Computed values

[r2SCAN] RuNi2Pt2Pd (#119): density of states within about 0.4 eV of the Fermi energy = 1.197 states/eV per atom, spin polarization near E_F = -29.04 %, maximum spin magnetic moment on a single atom = 0.801 μ_B
[r2SCAN] Pt3Cu2 (P4/m), neutral Cu-on-Pt antisite (next to 4 Cu and 8 Pt), 30-atom cell: density of states within about 0.4 eV of the Fermi energy = 0.882 states/eV per atom
[PBEsol] TiNbCN (#12), Sn_Ti (next to 5 C and 1 N), on 1 of 12 sublattice sites: density of states within about 0.4 eV of the Fermi energy = 0.358 states/eV per atom
[HSE06] Ti3Pb (#63): density of states within about 0.4 eV of the Fermi energy = 0.780 states/eV per atom
[r2SCAN+rVV10] RuNiSi (#156), Pt_Ru (next to 5 Ni, 3 Ru and 6 Si), Pt doping level: 25%: density of states within about 0.4 eV of the Fermi energy = 0.525 states/eV per atom
[MS0] BaTaRuAs2 (#119): density of states within about 0.4 eV of the Fermi energy = 0.470 states/eV per atom
[PBEsol] Sc15Mo3N17F (P1): density of states within about 0.4 eV of the Fermi energy = 0.328 states/eV per atom
[PBEsol] SrCaInN (Cmcm), Mg substituting for Ca, 1 in 8: density of states within about 0.4 eV of the Fermi energy = 0.311 states/eV per atom
[LDA] Ti3AlC (Pm-3m), Zn substituting for Al, 1 in 8: density of states within about 0.4 eV of the Fermi energy = 0.664 states/eV per atom
[r2SCAN+SOC] Y2PdGa2 (#12), Zn_Ga (4-fold site), Zn doping level: 8.33%: density of states within about 0.4 eV of the Fermi energy = 0.647 states/eV per atom
[OFR2] Zr6FeGa2 (#189), Ge_Ga, on 1 of 6 sublattice sites: density of states within about 0.4 eV of the Fermi energy = 1.054 states/eV per atom
[optB88-vdW] Sr3MgP (#221): density of states within about 0.4 eV of the Fermi energy = 0.810 states/eV per atom